We ran r²SCAN+rVV10 on CsLiSiP2 in I-4m2 and found that its magnetic moment is 0.00 μB/atom.
When Bi2Te3-type In<sub>2</sub>Te<sub>3</sub> is calculated with r²SCAN+rVV10, the magnetic moment is 0.00 μB/atom.
We ran r²SCAN+rVV10 on CsBr2F in P4/mmm and found that its magnetic moment is 0.00 μB/atom.
When CePt4Al4 in I4/mmm is calculated with r2SCAN (remark: the magnetic order is undecided), the magnetic moment is 0.13 μB/atom.
We ran r2SCAN on KPt2Al3 in P-3m1 and found that its magnetic moment is 0.00 μB/atom.
We ran r²SCAN+U on KVF3 in P63/mmc and found that its magnetic moment is 0.00 μB/atom.
We ran r2SCAN on the Ca-Pd-Ga compound Ca<sub>2</sub>Pd<sub>3</sub>Ga in R-3m, no. 166 and found that its magnetic moment is 0.00 μB/atom.
We ran r²SCAN+rVV10 on Na<sub>5</sub>CuO<sub>2</sub>Se in P4/mmm, no. 123 and found that its magnetic moment is 0.00 μB/atom.
When Ba2EuTaO6 in I4/m, No. 87 is calculated with r2SCAN (remark: the magnetic order is undecided), the magnetic moment is 0.60 μB/atom.
When Ba2FeSiO6 in P21 is calculated with r2SCAN, the magnetic moment is 0.00 μB/atom.
We ran HSE06 on FeScF6 in Fm-3m and found that its magnetic moment is 0.00 μB/atom.
When Zn2CrO4 in I-42d is calculated with r²SCAN+U, the magnetic moment is 0.00 μB/atom.
When KMgAlF<sub>6</sub> (potassium magnesium aluminum fluoride) in F-43m, no. 216 is calculated with PBE, the magnetic moment is 0.00 μB/atom.
When CaHfNi4Si4 in P4/mmm is calculated with r2SCAN, the magnetic moment is 0.00 μB/atom.
When CsMgFeS<sub>3</sub> (cesium magnesium iron sulfide) in Cmcm, no. 63 is calculated with r²SCAN+rVV10, the magnetic moment is 0.00 μB/atom.
We ran r²SCAN+U on MoClF<sub>2</sub> in Cc, no. 9 and found that its magnetic moment is 0.00 μB/atom.
When Zr<sub>5</sub>Sb<sub>3</sub>P in P6<sub>3</sub>/mcm, no. 193 is calculated with r2SCAN, the magnetic moment is 0.00 μB/atom.
We ran r²SCAN+U on Fe<sub>3</sub>SbAs<sub>2</sub>O<sub>12</sub> in P2<sub>1</sub>/c, no. 14 and found that its magnetic moment is 0.00 μB/atom.
We ran r2SCAN on the Rb-K-In-Ga compound RbKInGa<sub>2</sub> in I4/mmm, no. 139 and found that its magnetic moment is 0.00 μB/atom.
We ran r²SCAN+rVV10 on YGeTe<sub>3</sub> in R-3, no. 148 and found that its magnetic moment is 0.00 μB/atom.
When Pt<sub>2</sub>SnSi (platinum tin silicide) in Pmn2<sub>1</sub>, no. 31 is calculated with r2SCAN, the magnetic moment is 0.00 μB/atom.
When the Ca-Pb compound CaPb<sub>3</sub> in Pm-3m, no. 221 is calculated with r2SCAN, the magnetic moment is 0.00 μB/atom.
When Fe<sub>3</sub>GaS<sub>6</sub> (iron gallium sulfide) in P1, no. 1 is calculated with r²SCAN+rVV10, the magnetic moment is 0.00 μB/atom.
We ran r²SCAN+rVV10 on MgGaSe<sub>2</sub>Br in P-3m1, no. 164 and found that its magnetic moment is 0.00 μB/atom.